DFT results

formula	symmetry	case	theory	remark	result
Cl interstitial defect in amorphous Ga$_{2}$O$_{3}$	-	at a site where it rests at charge -1 as a chloride ion, with Cl bonded to Ga at 2.20 Å, Fermi level at the conduction band minimum, against ½Cl2	HSE06 (relaxed in HSE06)	a learned potential made the glass; not checked against measurements; one site in one model	formation energy in charge state -1 -1.53 eV
Ti in place of Zr at the 180° domain wall on (010) in polar orthorhombic (Pca21) ZrO2	-	with the tetragonal pattern kept and the polar layers in register, charge 0, defect at (0, 0, 0) of the non-polar parent's cell, one defect per 54 Å² of wall, wall moving with oxygen staying in its cation tetrahedron	PBEsol on r²SCAN+rVV10 geometries	not checked against measurements	activation energy for the domain wall to step through the defect (easier direction) 0.042 eV; energy barrier for the domain wall to step through the defect in the harder direction 0.087 eV; overall migration barrier of the domain wall past the defect in the easier direction 0.233 eV; overall migration barrier of the domain wall past the defect in the harder direction 0.233 eV; total barrier to moving the same area of domain wall with no defect present 0.098 eV
P42/nmc tetragonal ZrO$_{2}$, Mg on 3.12% of cation sites, compensating O vacancies on 1.56% of O sites	-	0% biaxial strain relative to the polar phase's (111) plane, lowest-energy orientation for this phase, one Zr$_{31}$MgO$_{63}$ SQS cell	r²SCAN+rVV10	-	mass density 5.972 g/cm³; effective IR-active phonon frequency 212 cm-1
substrate-free Hf$_{0.5}$Zr$_{0.5}$O$_{2}$ film with a thickness of 2 cation layers, cut parallel to the (111) plane of the polar Pca21 crystal	-	polar axis: c, ordering: alternate Hf and Zr planes, adsorbate loading per face: 4 H$_{2}$O per 45 Å²	one-shot HSE06 on r²SCAN+rVV10 orbitals and geometries	not checked against measurements; includes the effect of the field from its faces' net charge	surface excess energy per unit area relative to the parent crystal and gaseous H$_{2}$O at 0 K, averaged over both sides -0.182 J/m²; energy with respect to the bulk monoclinic (P21/c) phase and isolated H$_{2}$O at 0 K -63.1 meV per cation
interstitially incorporated Ag in amorphous NbN	-	seeded in the largest open-volume sites and relaxed, site-averaged	PBEsol on r²SCAN geometries	not checked against measurements; a learned potential made the glass; the glass settled further at some sites	heat of solution relative to bulk Ag 1.20 eV
adsorbate-free Cu$_{2}$O(111)	-	ordered monolayer of the phosphonic acid C10H6F17O3P (R-PO(OH)2 → RPO3H* + H*, R = 1H,1H,2H,2H-perfluorodecyl, H* on a surface anion), 1.61 molecules/nm², 1 per cell	r²SCAN+rVV10 on rev-vdW-DF2 geometries	not checked against measurements; a non-stoichiometric surface may be more stable; protons moved, so the layer isn't quite the equation's product; includes a rearrangement of the surface	monolayer formation energy per molecule from the uncoated substrate and the vapor (negative values favorable) -3.07 eV
the reaction H2O2* → 2 OH* on Rh(111) precovered with 6.0 CH3C per nm²	-	1.01 nm² cell	RPBE//rev-vdW-DF2	not checked against measurements	reaction energy for separately adsorbed reactants and products -2.14 eV
SnO$_{2}$ (P42/mnm) with a substitutional arsenic concentration of 1.1×10²¹ cm⁻³ (4.17% of the tin positions)	-	periodic dopants in the neutral charge state, lattice vectors of the r2SCAN-relaxed undoped host, spin-orbit effects omitted	HSE06 on r²SCAN geometries	not checked against measurements; the Fermi level is uncertain	height of the Fermi level above the conduction band bottom 1.266 eV
neutral Ru atom interacting with a neutral Bi atom in vacuum	-	most stable electronic state found, E = 0 for the dissociated atoms	scalar-relativistic ωB97M-V	not checked against measurements; lacks spin-orbit coupling, which matters here	pair potential V(r) at r = 1.2 Å 133.6 eV; pair potential V(r) at r = 1.3 Å 88.23 eV; pair potential V(r) at r = 1.4 Å 57.78 eV; pair potential V(r) at r = 1.5 Å 37.11 eV; pair potential V(r) at r = 1.6 Å 23.38 eV; pair potential V(r) at r = 1.8 Å 8.258 eV
short-circuited TiN(111)/Al$_{0.67}$Sc$_{0.33}$N(0001)/TiN(111) capacitor with a wurtzite film and Ti-terminated electrodes	-	8 cation planes thick, ordered alloy with zigzag chains of the rarer cation, rock-salt TiN strained to fit the film, abrupt single-domain model, with 1/3 N removed for each outermost cation at its top interface, polarized away from the top interface, at the interface that the polarization points toward	r²SCAN+rVV10	not checked against measurements; the electrode is strained by up to 5.6%	d(outermost film cations–first electrode plane) 2.60 Å; first-layer buckling of the electrode 0.20 Å; Bader charge per unit area of the electrode half nearer the interface -0.02 e/nm²; mean Bader charge on the outermost nitrogen atoms of the film -2.23 e; max. height of film N above the film's terminating cation layer -0.53 Å
amorphous SiO2 with 4.1 OH per nm²	-	reaction O-H* + Ru(EtCp)(NC4H4) → O-Ru(EtCp)* + pyrrole (Ru(EtCp)(NC4H4) = (ethylcyclopentadienyl)(pyrrolyl)ruthenium) at a full inhibitor layer of bis(dimethylamino)dimethylsilane (bound by SiMe2(NMe2)2 + H* → SiC4H12N* + C2H7N; 2.1 per nm²), 1.45 nm² cell, gas at 10 Pa	transition-state theory on ωB97M-V//r²SCAN+rVV10	not checked against measurements; one patch of a glass that a learned potential made; the slab has a lower form; with estimated vibrations	Arrhenius activation energy for product desorption into the gas phase at 250 °C 0.85 eV; log10(k$_{des}$/s⁻¹) of the gaseous product at 250 °C 9.5
dissociation of adsorbed SiCl$_{2}$I into SiClI* and Cl* on Si-terminated NiSi$_{2}$(111)	-	-	optB88-vdW//rev-vdW-DF2	the same calculation in rev-vdW-DF2 missed its lab check	activation energy (E$_{a}$) relative to the adsorbed reactant state 0.88 eV
dissociative (e,2e) reaction of gas-phase ReO$_{2}$Cl$_{2}$ leading to neutral ReOCl$_{2}$ and the O⁺ ion	-	-	B2GP-PLYP-D3(BJ)//ωB97X-D3(BJ)	not checked against measurements	thermodynamic threshold (T = 0 K) 19.51 eV
β-Si$_{3}$N$_{4}$(0001) with 6.0 NH$_{2}$/nm² and 6.0 NH/nm²	-	band of the N-H stretch of hydrogen-bonded NH2 bonded to two Si (the higher in wavenumber of 2 such; one mode per cell) at the reacting site before the step N-MoCl4* + NH3 → N-MoCl3(NH2)* + HCl (earlier: MoCl5 binds at N-H and loses Cl as HCl; one surface proton had also moved), in-plane cell area of 1.5 nm²	r²SCAN+rVV10	such values missed their lab check in r2SCAN+rVV10	harmonic wavenumber 3193 cm-1; ν̃_harm with H replaced by ²H 2331 cm-1
amorphous In-Ga-Zn-O (In:Ga:Zn = 2:1:3)	-	Zn atom (bonded to 4 O; 3.04 Å from the defect) at interstitial H (charge -1; as H on metal; nearest metals Zn at 1.7 Å, In at 2.0 Å, Zn at 3.0 Å, In at 3.0 Å and Zn at 3.5 Å)	LAK on r²SCAN geometries	such values missed their lab check; a learned potential made the glass; usually not the lowest form at this charge	zinc-67 quadrupolar coupling C_Q -33.7 MHz
wurtzite GaN	P63mc	Fe on Ga's site, charge +1, 4 unpaired electrons	r2SCAN	sensitive to a small gap between the defect's levels	on-site spring constant k$_{min}$ of iron in the most compliant direction 15.9 eV/Å²; middle eigenvalue of the on-site force-constant matrix of Fe 20.4 eV/Å²; on-site force constant of Fe along the stiffest direction 20.5 eV/Å²
θ-CuAl2	I4/mcm	Ag on Cu's site	r2SCAN	not checked against measurements	lowest eigenvalue of the elastic dipole tensor (positive for lattice expansion) 5.8 eV; intermediate principal elastic dipole component (sign convention: positive = expansive) 5.8 eV; highest principal component of the elastic dipole tensor, P$_{max}$ (positive for expansion of the host) 7.6 eV
RuAl	Pm$\bar{3}$m	P bound to the Al vacancy, P coordination: 8 Ru + 6 Al, incl. E$_{f}$ of the Al vacancy, μ_P from P2(g), μ_Al from elemental Al	r²SCAN+rVV10 on rescaled r²SCAN geometries	not checked against measurements	solution energy E$_{sol}$ excluding zero-point energy -1.35 eV; impurity solution energy after r2SCAN zero-point correction -1.33 eV
AlN(0001) with 75% of the surface Al atoms bearing NH$_{2}$ and 25% bearing NH$_{3}$	-	HfI4 adsorbed, 1.00 nm² slab cell, gas phase at 10 Pa	transition-state theory on rev-vdW-DF2//r²SCAN+rVV10	not checked against measurements; the polar slab has an unscreened field	log10 of the equilibrium site occupancy (fraction of sites) by the intact molecule at 250 °C, neglecting reactions -3.9
Al$_{2}$O$_{3}$	-	aluminum recoil atom, corundum structure, PKA coordinated by 6 O, 190-atom supercell at 0 K, recoil direction [0.05 0.95 -1 -0.04], 38° from the direction to a bonded neighbor, impact parameter 0.8 Å with the O atom 4.3 Å ahead, single trajectory, PKA energy 17.2 eV	RPBE on r²SCAN geometries	not checked against measurements	maximum potential energy along the trajectory relative to the perfect crystal 12.06 eV
a-InGaZnO (In:Ga:Zn = 4:1:1) with one O atom replaced by N	-	in place of an O atom that had three In nearest neighbors at 2.04, 2.09 and 2.12 Å	HSE06	a learned potential made the glass; not checked against measurements, and a related check on crystals missed; a single hole may be bound too weakly; one site in one model	transition level ε(1+/0) measured down from the CBM 0.56 eV; transition level ε(0/1-) measured down from the CBM 0.10 eV; transition level ε(1+/0) measured from the VBM 1.71 eV; transition level ε(0/1-) measured from the VBM 2.18 eV
periodic (001) heterostructure of rutile-structured TiO$_{2}$ and GeO$_{2}$	-	C2/m symmetry, alternating blocks of 7 and 1 cation planes, mechanically free	r²SCAN+rVV10	not checked against measurements	effective coordination number of Ge 6; maximum atomic displacement of Ge relative to its ideal position 0.00 Å; maximum atomic displacement of O relative to its ideal position 0.06 Å
GaN(0001) with an overlayer of HfO$_{2}$	-	Hf atom (bonded to 7 O at 1.98 to 2.59 Å; 4.8 Å into the amorphous HfO2 from the interface at the Ga face (0001) of GaN) in a stack	r²SCAN ΔSCF on HSE06 geometries	atoms' shifts narrowly missed their lab check; one small model of the interface; the frozen core made Hf's shifts 21% too large in test molecules	core-level shift (CLS) of Hf 4f from its mean binding energy at interior sites of the amorphous HfO$_{2}$ 0.22 eV
SiCl$_{3}$N(C(CH$_{3}$)(NCH$_{3}$))(CH$_{3}$) on NiSi(111) with mixed Ni–Si termination	-	-	RPBE//rev-vdW-DF2	the same calculation in rev-vdW-DF2 missed its lab check; a lower, chelated state may have been missed	adsorption energy E$_{ads}$ (negative = bound) 0.73 eV; ΔE$_{form}$ against gas-phase CH$_{4}$, NH$_{3}$, SiH$_{4}$, HCl and H$_{2}$ 3.67 eV
Σ11 (332)[1-10] symmetric tilt grain boundary in bcc Mo	-	-	PBEsol + Landauer transport	the same calculation in r2SCAN missed its lab check	specific resistance 0.887 fΩ m²; mean electron reflection probability 52.5 %; G/A (Landauer) 0.5919 ×10¹⁵ S/m²
hydroxylated m-HfO$_{2}$($\bar{1}$11) slab with 2.3 singly coordinated and 2.3 bridge-bonded OH groups per nm² of surface	-	surface Hf atom (bonded to 6 O, and to F of the adsorbate; 1.6 Å below the adsorbate-free surface's top heavy atom; one of 2 alike) beside intact adsorbed WF6, areal coverage of 0.76 per square nanometer	r²SCAN ΔSCF on r²SCAN+rVV10 geometries	its lab check passed, but had no case like this; its calibration, in a metal, may not carry over; less sure for a transition metal in a compound	Hf 4f7/2 BE (vs. E$_{vac}$ of the adsorbate-free surface, one-point calibration to experiment) 21.63 eV
TiCl* + H* → Ti* + HCl* on an Al-terminated Al$_{3}$Ti(110) slab	-	-	optB88-vdW//rev-vdW-DF2	this method puts whole depositions too far uphill	reaction energy for separately adsorbed reactants and products 2.27 eV
H-terminated Ge(001)-(2×1) under +1.5% in-plane strain	-	reaction H* + H* → H2(g) (recombinative desorption) at the two atoms of one dimer (Ge-H and Ge-H), A = 2.64 nm² per surface cell	r²SCAN+rVV10	this method missed its lab check on barriers	forward reaction barrier, E$_{a}$,fwd 2.10 eV; reverse activation barrier measured from the adsorbed final state 0.75 eV
amorphous Ga-Zn oxide (Ga:Zn = 1:1)	-	Ga atom (neighbours O at 1.89, 1.95, 1.95, 1.95 and 2.01 Å; nearest metal Ga at 3.10 Å; 2.7 Å from the defect) at interstitial H (charge 0; as H on metal; nearest metals Zn at 1.8 Å, Ga at 2.6 Å, Ga at 2.7 Å, Ga at 2.8 Å and Ga at 2.9 Å)	LAK on r²SCAN geometries	a learned potential made the glass; this form is never the stable one in HSE06	s-channel spin population in the atom's projector augmented-wave sphere -0.001 electrons; p-electron spin moment of the atom within its PAW sphere -0.001 electrons; spin-up minus spin-down d occupation in the atom's PAW sphere 0.000 electrons
polar orthorhombic ZrO$_{2}$ (space group Pca2₁)	-	(101) thin film under +3% biaxial strain	r2SCAN	not checked against measurements	unit-cell dimension a 5.316 Å; b-axis lattice constant 5.224 Å; c lattice parameter 5.101 Å
mono-F-terminated Si(100)-(2×1) (one F bonded to each dimer atom)	-	etch step (*Si)GeF3 + *Si-F → *Si + *Si + GeF4(g) (GeF4 leaving, with a neighbour's F; once the site has reacted with 2 F2; Ge in place of the reacting Si atom), surface area of 1.18 nm² per cell	r²SCAN+rVV10	this method missed its lab check on barriers	ΔE‡ 2.48 eV; reverse reaction barrier with the products still adsorbed 0.48 eV; overall energy barrier, desorption included (largest energy rise from any state to any later state) 2.53 eV
gaseous TiCl3(OSiH3)⁻	-	doublet, anion of: trichloro(siloxo)titanium	ωB97X-D3(BJ)	-	min. Ti-Cl distance (centre to ligand) 2.302 Å; maximum Ti–Cl distance (central atom to ligand) 2.313 Å; Ti–O distance 1.847 Å; smallest ∠(Cl–Ti–Cl) 108 degrees; maximum Cl–Ti–Cl valence angle 110 degrees; smallest Cl–Ti–O bond angle 99 degrees